Compound  Space group  System  Theory  Remark  Result
Ta₄Nb₅Rh  #123  -  PET-MAD-S 1.6 (machine-learned potential)  -  E_form -0.10 eV per atom
RuCuAl₂  #225  -  r2SCAN+SOC  doubtful: it includes the strain energy of another functional's geometry  E_form -0.48 eV per atom
HfCo2NiSi5  P3m1  Ga substituting for Si (site 5 of 5), 1 in 20  AM05  -  near-Fermi-level density of states (DOS, window half-width ≈ 0.4 eV) 0.403 states/eV per atom
Sr₄In₂Ga  #166  (101̄1) surface plane, 14.3 Å film  DFT (PBEsol)  -  near-Fermi-level density of states (DOS, window half-width ≈ 0.2 eV) 0.978 states/eV per atom
IrCoNiAl₃  #38  (010) surface plane, 8.2 Å film  DFT (r2SCAN)  doubtful  near-Fermi-level density of states (DOS, window half-width ≈ 0.2 eV) 0.351 states/eV per atom; spin polarization around the Fermi energy -16.96 %
ScHf3Al8  P3m1  Sn substituting for Al (site 3 of 4), 1 in 24  DFT (PBEsol)  -  substitution energy 0.73 eV
HfCoSi₂  #63  (001) surface plane, 5.8 Å film  hybrid DFT (HSE06)  -  near-Fermi-level density of states (DOS, window half-width ≈ 0.2 eV) 0.374 states/eV per atom
Ca₂MgRh₃  -  (101̄0)-oriented film, about 10 Å thick (on the ordered crystal's own axes), with Ba for the outermost Ca  DFT (PBEsol)  -  average nearest-neighbor distance 2.732 Å; thickness between the outermost atoms 8.857 Å; first-neighbor distance from a substitutional site to the film's host atoms 3.060 Å
PuZnGa  #74  -  TM  doubtful: it includes the strain energy of another functional's geometry  E_form -0.50 eV per atom
ordered Cs₀.₂Rb₀.₈Br  #71  (001) surface plane, 12.2 Å film  hybrid DFT (HSE06)  -  calculated band-gap energy 4.80 eV
Pd₂Ge  #157  -  TM  -  near-Fermi-level density of states (DOS, window half-width ≈ 0.4 eV) 0.252 states/eV per atom
RhAl₃S₆  #148  -  DFT (PBEsol)  -  c13 51.44 GPa; c33 119.5 GPa; c44 50.12 GPa; Hill-averaged Poisson ratio 0.246; polycrystalline P-wave velocity 6.440 km s⁻¹; v_t (polycrystal) 3.738 km s⁻¹
Ca₂AgAu₃Ge₂S₈  #3  -  DFT (r2SCAN)  -  E_form -0.78 eV per atom
MnFe2  Fmmm  (001) surface, 11.9 Å film  DFT (r2SCAN)  -  near-Fermi-level density of states (DOS, window half-width ≈ 0.2 eV) 0.925 states/eV per atom; spin polarization around the Fermi energy 26.78 %; highest spin magnetic moment among all atomic sites 2.621 Bohr magnetons
Ba₃La₃As₂PSe₃  #8  -  DFT (r2SCAN)  -  E_form -2.03 eV per atom
Fe₂Zr₃Si₄  #12  Ti-for-Zr substitution (Ti_Zr) (13-fold site), 1 in 9  DFT (r2SCAN)  -  near-Fermi-level density of states (DOS, window half-width ≈ 0.4 eV) 0.524 states/eV per atom
yttrium selenide fluoride  #194  (101̄0) surface plane, 10.5 Å film  hybrid DFT (HSE06)  -  conduction band minimum below the vacuum level 3.93 eV
Mg₂Au₄AgZn  #123  Cu-for-Mg substitution (Cu_Mg) (14-fold site), 1 in 8  DFT (r2SCAN)  -  substitution energy 1.46 eV
W₃MoCrN₅  #156  Zr-for-W substitution (Zr_W) (site 2 of 3), 1 in 12  DFT (PBEsol)  -  substitution energy -3.43 eV
Ti5In2Sb  I4/mmm  neutral Sb-on-Ti antisite (next to 4 In, 2 Sb and 6 Ti), 32-atom cell, from the pure elements  hybrid DFT (HSE06)  doubtful: it includes the strain energy of another functional's geometry  energy of formation 0.94 eV
CuGeAsSe  #160  (112̄0) surface plane, 7.9 Å film  r2SCAN+SOC  -  ionization energy 5.13 eV
Sc₂InN  #194  (101̄0) surface plane, 11.2 Å film  DFT (PBEsol)  -  specific surface energy 1.77 J/m^2
perovskite cadmium metastannate  -  (100) surface plane, 11.2 Å film  hybrid DFT (HSE06)  -  ionization energy 7.26 eV
Ti₂NbSi₂  #127  neutral Nb-on-Ti antisite defect (Nb_Ti), 30-atom cell  hybrid DFT (HSE06)  -  near-Fermi-level density of states (DOS, window half-width ≈ 0.4 eV) 0.336 states/eV per atom